ωB97M-V/SMD//B3LYP-D4 predicts that the aqueous cleavage of the Si-O bond of Si(CH3)3-OSi(OH)3 (a cluster model of a silylated oxide or low-k film) by water (in neat water with 3 additional explicit waters, direct route without adduct formation) (remark: this method missed its lab check) has a ΔG of the reactant complex vs. separated reactants (25 °C) of 8.6 kJ/mol, a transition-state free energy relative to infinitely separated reactants at 25 °C (new Si–O bond forms as old Si–O bond breaks, with 3 H transfers) of 144.5 kJ/mol and a Gibbs free energy of the product complex relative to the separated reactants at 25 °C of 24.8 kJ/mol.

r²SCAN-D4/SMD//B3LYP-D4 predicts that H2O2-induced Ge–Ge bond oxidation in a GeH2(GeH3)-GeH3 cluster modeling elemental Ge under aqueous conditions (concerted oxidation with 3 additional explicit waters, etchant concentration 1 mol L⁻¹) (remark: this method missed its lab check) has a ΔG of the reactant complex vs. separated reactants (25 °C) of 28.3 kJ/mol, a Gibbs energy of the transition state relative to the separated reactants (2 Ge-O bonds form, Ge-Ge breaks, O-O breaks and 4 H transfers, 25 °C) of 108.3 kJ/mol and a Gibbs free energy of the product complex relative to the separated reactants at 25 °C of -318.5 kJ/mol.

PBE0-D3(BJ)/SMD//B3LYP-D4 gives the aqueous oxidation of the Si-Si bond of SiH3-SiH3 (a cluster model of silicon) by H2O2 with H3O⁺ (3 additional explicit water molecules, 1 M preassociated etchant, single-step oxidation) (remark: this method missed its lab check) a ΔG of the reactant complex vs. separated reactants (25 °C) of 22.1 kJ/mol, a Gibbs energy of the transition state relative to the separated reactants (2 Si-O bonds form, Si-Si breaks, O-O breaks and 3 H transfers, 25 °C) of 116.4 kJ/mol and a Gibbs free energy of the product complex relative to the separated reactants at 25 °C of -467.0 kJ/mol.

ωB97M-V/C-PCM//B3LYP-D4 predicts that Si–O bond cleavage by H3PO4 in the low-k organosilicate cluster model Si(CH3)(OH)2-OSiH3 in aqueous solution (plus 3 explicit H2O, etchant conc. 1 M, proceeding associatively) (remark: this method missed its lab check) has a ΔG of the reactant complex vs. separated reactants (25 °C) of 15.9 kJ/mol, a Gibbs free energy of the first transition state (Si-O bond formation) relative to the separated reactants at 25 °C of 75.7 kJ/mol, a Gibbs free energy of the intermediate (adduct) relative to the separated reactants at 25 °C of 70.4 kJ/mol, a relative Gibbs energy of TS2 (Si-O cleavage and H transfer, 25 °C, separated reactants = 0) of 86.9 kJ/mol and a Gibbs free energy of the product complex relative to the separated reactants at 25 °C of 19.8 kJ/mol.

ωB97M-V/SMD//B3LYP-D4 gives the breaking of the Si-Ge bond in a cluster model of SiGe, SiH2(OH)-Ge(SiH3)3, on reaction with HF2⁻ in the aqueous phase (plus 3 explicit H2O, etchant conc. 1 M, proceeding associatively) (remark: this method missed its lab check) a ΔG of the reactant complex vs. separated reactants (25 °C) of 16.3 kJ/mol, a free-energy difference at 25 °C (first intermediate, an adduct, minus separated reactants) of 26.1 kJ/mol, a relative free energy of the bond-cleaved second intermediate bearing a new group on its center (25 °C, sum of isolated reactants set to zero) of -2.2 kJ/mol, a free energy of the third activated complex (H transfer) relative to the sum of the individual reactant free energies at 25 °C of 17.2 kJ/mol and a Gibbs free energy of the product complex relative to the separated reactants at 25 °C of -82.9 kJ/mol.

ωB97M-V/SMD//B3LYP-D4 predicts that hydrolysis of the Si–Ge bond in the SiGe cluster model Si(GeH3)2F-GeH3 by H2O in aqueous solution (3 additional explicit water molecules, pure water, associative mechanism) (remark: this method missed its lab check) has a ΔG of the reactant complex vs. separated reactants (25 °C) of 19.0 kJ/mol, a free energy of activation from the separated reactants to the first transition state at 25 °C (Si–O bond formation with 2 hydrogen transfers) of 71.3 kJ/mol, a free-energy difference at 25 °C (first intermediate, an adduct, minus separated reactants) of 71.1 kJ/mol, a ΔG of TS2 vs. separated reactants (Si–Ge cleavage, 25 °C) of 81.4 kJ/mol, a relative free energy of the bond-cleaved second intermediate bearing a new group on its center (25 °C, sum of isolated reactants set to zero) of 68.6 kJ/mol and a Gibbs free energy change at 25 °C from the separated reactants to the third transition state (2 H transfers) of 70.1 kJ/mol.

r²SCAN-D4/SMD//B3LYP-D4 gives the aqueous cleavage of the Ge-Te bond of GeH2(OH)-TeGeH3 (a cluster model of GeTe) by H3PO4 (3 further explicit waters, etchant at 1 mol/L, direct path with no adduct) (remark: this method missed its lab check) a ΔG of the reactant complex vs. separated reactants (25 °C) of 8.9 kJ/mol and a Gibbs free energy of the product complex relative to the separated reactants at 25 °C of 52.2 kJ/mol.

ωB97M-V/C-PCM//B3LYP-D4 gives Si–C bond scission in SiF3–CH3 (low-k SiCOH cluster model) by HF together with H3O⁺ in water (1 M pre-complexed etchant, +3 explicit H2O, associative route) (remark: this method missed its lab check) a ΔG of the reactant complex vs. separated reactants (25 °C) of 42.7 kJ/mol, a Gibbs free energy of the first transition state (Si-F bond formation) relative to the separated reactants at 25 °C of 67.3 kJ/mol, a Gibbs free energy of the intermediate (adduct) relative to the separated reactants at 25 °C of 64.3 kJ/mol, a Gibbs energy of the second transition state relative to the separated reactants (Si-O forms, Si-C breaks and H transfer, 25 °C) of 165.1 kJ/mol and a Gibbs free energy of the product complex relative to the separated reactants at 25 °C of -26.1 kJ/mol.

PBE0-D3(BJ)/SMD//B3LYP-D4 predicts that the splitting of the silicon model compound Si(SiH3)2F-SiH3 at the Si-Si bond by the F⁻ anion in water (plus 3 explicit H2O, etchant conc. 1 M, proceeding associatively) (remark: this method missed its lab check) has a ΔG of the reactant complex vs. separated reactants (25 °C) of 32.9 kJ/mol, a free-energy difference at 25 °C (first intermediate, an adduct, minus separated reactants) of 16.2 kJ/mol, a relative free energy of the bond-cleaved second intermediate bearing a new group on its center (25 °C, sum of isolated reactants set to zero) of 76.1 kJ/mol, a relative Gibbs energy of TS3 at 25 °C (Si-O bond formation and H transfer, separated reactants = 0) of 83.8 kJ/mol and a Gibbs free energy of the product complex relative to the separated reactants at 25 °C of -56.7 kJ/mol.

PBE0-D3(BJ)/SMD//B3LYP-D4 predicts that the wet-chemical oxidation by aqueous H2O2 of the Si-Si bond of SiHF-Si on a Si(100)-like edge of a 10-atom Si cage cluster passivated with H (microsolvated by 3 additional H2O, c(etchant) = 1 mol/L, oxidation in multiple steps) (remark: this method missed its lab check) has a ΔG of the reactant complex vs. separated reactants (25 °C) of 33.0 kJ/mol, a Gibbs free energy of the intermediate (adduct) relative to the separated reactants at 25 °C of 46.2 kJ/mol, a relative Gibbs energy of TS2 at 25 °C (forming Si–O, breaking Si–Si and O–O, 2 H transfers, separated reactants = 0) of 78.4 kJ/mol and a Gibbs free energy of the product complex relative to the separated reactants at 25 °C of -451.4 kJ/mol.

r²SCAN-D4/SMD//B3LYP-D4 predicts that Si–O bond cleavage by aqueous F⁻ in SiF3-OGe(OH)3 (a cluster model of SiGe oxide) (plus 3 explicit H2O, etchant conc. 1 M, proceeding associatively) (remark: this method missed its lab check) has a ΔG of the reactant complex vs. separated reactants (25 °C) of 2.2 kJ/mol, a free-energy difference at 25 °C (first intermediate, an adduct, minus separated reactants) of -45.2 kJ/mol, a free energy of the second transition state (formation of the Si–O bond) relative to the isolated reactants at 25 °C of -24.4 kJ/mol, a Gibbs free energy change from the separated reactants to the second intermediate, an adduct, at 25 °C of -33.0 kJ/mol, a Gibbs free energy change at 25 °C from the separated reactants to the third transition state (3 H transfers) of -16.2 kJ/mol and a Gibbs energy of the third reaction intermediate (adduct) minus the summed Gibbs energies of the individual reactants at 25 °C of -17.6 kJ/mol.

r²SCAN-D4/SMD//B3LYP-D4 gives the aqueous cleavage of the Si-O bond of Si(CH3)3-OSi(OH)3 (a cluster model of a silylated oxide or low-k film) by H2O2 (keeping its O-O bond) (plus 3 explicit H2O, etchant conc. 1 M, proceeding associatively) (remark: this method missed its lab check) a ΔG of the reactant complex vs. separated reactants (25 °C) of 10.2 kJ/mol, a Gibbs free energy of the intermediate (adduct) relative to the separated reactants at 25 °C of 124.7 kJ/mol and a Gibbs free energy of the product complex relative to the separated reactants at 25 °C of 27.9 kJ/mol.

PBE0-D3(BJ)/SMD//B3LYP-D4 predicts that H3PO4-mediated Si–N bond scission by water at the Si(OH)2-NH unit of the Si(OH)2NH(SiH2NH)3 ring (silicon nitride cluster model, aqueous phase) (plus 3 explicit H2O, etchant conc. 1 M, proceeding associatively) (remark: this method missed its lab check) has a ΔG of the reactant complex vs. separated reactants (25 °C) of 15.2 kJ/mol, a Gibbs free energy of the first transition state (Si-O bond formation) relative to the separated reactants at 25 °C of 48.8 kJ/mol, a free-energy difference at 25 °C (first intermediate, an adduct, minus separated reactants) of 34.6 kJ/mol, a G(TS2) − G(separated reactants) for H transfer at 25 °C of 48.9 kJ/mol, a Gibbs free energy change from the separated reactants to the second intermediate, an adduct, at 25 °C of 34.0 kJ/mol and a G_rel of the 3rd TS (Si-N bond-breaking step, T = 25 °C, zero at isolated reactants) of 41.5 kJ/mol.

ωB97M-V/SMD//B3LYP-D4 gives the aqueous cleavage of the Si-Si bond of Si(OH)3-SiH3 (a cluster model of silicon) by HF (1 further explicit water, etchant at 1 mol/L, associative path) (remark: this method missed its lab check) a ΔG of the reactant complex vs. separated reactants (25 °C) of 19.3 kJ/mol, a free energy of activation from the separated reactants to the first transition state at 25 °C (Si–F bond formation with 2 hydrogen transfers) of 75.5 kJ/mol, a Gibbs free energy of the intermediate (adduct) relative to the separated reactants at 25 °C of 15.0 kJ/mol, a ΔG(separated reactants → TS2) at 25 °C (H transfer with Si–Si bond breaking) of 95.3 kJ/mol and a Gibbs free energy of the product complex relative to the separated reactants at 25 °C of -117.2 kJ/mol.

r²SCAN-D4/SMD//B3LYP-D4 gives the aqueous cleavage of the Si-B bond of SiH2(OH)-BH3⁻ (a cluster model of boron-doped silicon) by water (3 further explicit waters, in pure water, direct path with no adduct) (remark: this method missed its lab check) a ΔG of the reactant complex vs. separated reactants (25 °C) of 10.4 kJ/mol, a free energy of activation for step 1 (hydrogen transfer) relative to the separate reactants at 25 °C of 118.2 kJ/mol, a G(intermediate) − G(separated reactants) with the bond still intact at 25 °C of 33.7 kJ/mol, a Gibbs energy of the second transition state relative to the separated reactants (Si-O forms and Si-B breaks, 25 °C) of 45.6 kJ/mol and a Gibbs free energy of the product complex relative to the separated reactants at 25 °C of -84.4 kJ/mol.

LC-ωPBE-D3(BJ)/SMD//B3LYP-D4 predicts that the aqueous cleavage of the Si-O bond of SiF2-O in the ring SiF2O(SiH2O)3 (a cluster model of SiO2) by water (3 additional explicit water molecules, pure water, associative mechanism) (remark: this method missed its lab check) has a ΔG of the reactant complex vs. separated reactants (25 °C) of 19.3 kJ/mol, a Gibbs free energy of the first transition state (Si-O bond formation) relative to the separated reactants at 25 °C of 34.1 kJ/mol, a free-energy difference at 25 °C (first intermediate, an adduct, minus separated reactants) of 15.6 kJ/mol, a G(TS2) − G(separated reactants) for H transfer at 25 °C of 16.1 kJ/mol, a Gibbs free energy change from the separated reactants to the second intermediate, an adduct, at 25 °C of 15.2 kJ/mol and a Gibbs free energy of TS3 (Si-O bond cleavage and H transfer) relative to the separated reactants at 25 °C of 43.6 kJ/mol.

ωB97M-V/C-PCM//B3LYP-D4 predicts that Si–O bond cleavage in Si(OSiH3)2(OH)-OSiH3 (a cluster model of SiO2) by H2SO4 in aqueous solution (1 M pre-complexed etchant, +3 explicit H2O, associative route) (remark: this method missed its lab check) has a ΔG of the reactant complex vs. separated reactants (25 °C) of 21.3 kJ/mol, a Gibbs free energy of the first transition state (Si-O bond formation and H transfer) relative to the separated reactants at 25 °C of 58.4 kJ/mol, a Gibbs free energy of the intermediate (adduct) relative to the separated reactants at 25 °C of 68.3 kJ/mol and a Gibbs free energy of the product complex relative to the separated reactants at 25 °C of 42.1 kJ/mol.

r²SCAN-D4/SMD//B3LYP-D4 predicts that the breaking of the Si-N bond by H2F3⁻(aq) in SiN_x modeled as the cluster Si(OH)3-NH2 (plus 3 explicit H2O, etchant conc. 1 M, proceeding associatively) (remark: this method missed its lab check) has a ΔG of the reactant complex vs. separated reactants (25 °C) of -19.9 kJ/mol, a Gibbs free energy of the first transition state (Si-F bond formation and H transfer) relative to the separated reactants at 25 °C of 2.9 kJ/mol, a Gibbs free energy of the intermediate (adduct) relative to the separated reactants at 25 °C of -50.3 kJ/mol, a ΔG of TS2 vs. separated reactants (Si–N cleavage, 25 °C) of -38.4 kJ/mol and a Gibbs free energy of the product complex relative to the separated reactants at 25 °C of -91.0 kJ/mol.

PBE0-D3(BJ)/SMD//B3LYP-D4 predicts that the aqueous cleavage of the P-O bond of PO(OH)2-OSi(OH)3 (a cluster model of phosphosilicate glass) by HF2⁻ (3 further explicit waters, etchant at 1 mol/L, associative path) (remark: this method missed its lab check) has a ΔG of the reactant complex vs. separated reactants (25 °C) of -36.6 kJ/mol, a Gibbs free energy of the first transition state (P-F bond formation and H transfer) relative to the separated reactants at 25 °C of 76.5 kJ/mol, a Gibbs free energy of the intermediate (adduct) relative to the separated reactants at 25 °C of 57.9 kJ/mol, a Gibbs free energy of TS2 (P–O bond cleavage with 3 H transfers) relative to the separated reactants at 25 °C of 78.2 kJ/mol and a Gibbs free energy of the product complex relative to the separated reactants at 25 °C of -29.2 kJ/mol.

PBE0-D3(BJ)/SMD//B3LYP-D4 gives the aqueous cleavage of the Si-O bond of SiF3-OSi(OH)3 (a cluster model of SiO2) by water (helped by H2PO4⁻) (3 further explicit waters, etchant at 1 mol/L, associative path) (remark: this method missed its lab check) a ΔG of the reactant complex vs. separated reactants (25 °C) of -6.6 kJ/mol, a free-energy difference at 25 °C (first intermediate, an adduct, minus separated reactants) of -11.4 kJ/mol, a Gibbs free energy change from the separated reactants to the second intermediate, an adduct, at 25 °C of -28.5 kJ/mol, a Gibbs energy of the third reaction intermediate (adduct) minus the summed Gibbs energies of the individual reactants at 25 °C of 16.4 kJ/mol, a ΔG(TS4) vs. separated reactants (Si–O cleavage, 25 °C) of 20.5 kJ/mol and a Gibbs free energy of the product complex relative to the separated reactants at 25 °C of -1.4 kJ/mol.

PBE0-D3(BJ)/SMD//B3LYP-D4 predicts that the aqueous oxidation of the Si-Si bond of Si(SiH3)(OH)2-SiH3 (a cluster model of silicon) by peracetic acid with HF (+3 explicit H2O, [preassociated etchant] = 1 M, stepwise oxidation) (remark: this method missed its lab check) has a ΔG of the reactant complex vs. separated reactants (25 °C) of 8.2 kJ/mol, a Gibbs free energy of the first transition state (Si-O bond formation and H transfer) relative to the separated reactants at 25 °C of 65.7 kJ/mol, a Gibbs free energy of the intermediate (adduct) relative to the separated reactants at 25 °C of 57.6 kJ/mol, a relative Gibbs energy of TS2 at 25 °C (forming Si–O, breaking Si–Si and O–O, 3 H transfers, separated reactants = 0) of 65.5 kJ/mol and a Gibbs free energy of the product complex relative to the separated reactants at 25 °C of -517.1 kJ/mol.

PBE0-D3(BJ)/SMD//B3LYP-D4 predicts that the aqueous oxidation of the Si-Si bond of SiH-Si under the dimer of a nine-atom cage cut from Si(100) and capped with H (a cluster model of silicon) by HO2⁻ (3 further explicit waters, etchant at 1 mol/L, multistep oxidation) (remark: this method missed its lab check) has a ΔG of the reactant complex vs. separated reactants (25 °C) of 17.3 kJ/mol, a G(intermediate) − G(separated reactants) with the bond still intact at 25 °C of 11.2 kJ/mol, a Gibbs free energy of TS2 (Si–O bond formation, Si–Si and O–O bond cleavage) relative to the separated reactants at 25 °C of 37.5 kJ/mol and a Gibbs free energy of the product complex relative to the separated reactants at 25 °C of -461.7 kJ/mol.

ωB97M-V/C-PCM//B3LYP-D4 gives the aqueous SiH3-Cl + H2O reaction (Si-Cl cleavage) (3 additional explicit water molecules, pure water, associative mechanism) (remark: this method missed its lab check) a ΔG of the reactant complex vs. separated reactants (25 °C) of 24.2 kJ/mol, a Gibbs free energy of the intermediate (adduct) relative to the separated reactants at 25 °C of 10.5 kJ/mol, a relative Gibbs energy of TS2 (Si-Cl cleavage and H transfer, 25 °C, separated reactants = 0) of 21.9 kJ/mol and a Gibbs free energy of the product complex relative to the separated reactants at 25 °C of -4.2 kJ/mol.

PBE0-D3(BJ)/SMD//B3LYP-D4 gives the aqueous cleavage of the Ge-O bond of Ge(OH)2F-OGe(OH)3 (a cluster model of GeO2) by HF (3 further explicit waters, etchant at 1 mol/L, associative path) (remark: this method missed its lab check) a ΔG of the reactant complex vs. separated reactants (25 °C) of 5.1 kJ/mol, a Gibbs free energy of the first transition state (Ge-F bond formation and H transfer) relative to the separated reactants at 25 °C of 16.3 kJ/mol, a free-energy difference at 25 °C (first intermediate, an adduct, minus separated reactants) of 0.4 kJ/mol, a Gibbs free energy change from the separated reactants to the second intermediate, an adduct, at 25 °C of 0.3 kJ/mol, a Gibbs energy ΔG of transition state 3 (germanium–oxygen bond formation) at 25 °C with respect to the reactants at infinite separation of 23.7 kJ/mol and a Gibbs energy of the third reaction intermediate (adduct) minus the summed Gibbs energies of the individual reactants at 25 °C of 6.3 kJ/mol.